Computed values

Formula & Case & Method & Remark & E_pass with N2 and H2 molecules, EF at midgap of Si, negative means exothermic [eV] & Reaction energy for passivation by NH3 with release of 1/2 H2 (EF at Si mid-gap, negative = exothermic) [eV] \\
\hline
Si4O5N2 on Si(001) & Si dangling bond (backed by three Si, a centre of the Pb family) with added NH2 near the interface, 0.9 Å into the Si from interface 1 & hybrid DFT (HSE06) & one site in one model; the site was built around H, so may be tight; a lower structure may be missing; not checked against measurements & -0.94 & 0.17 \\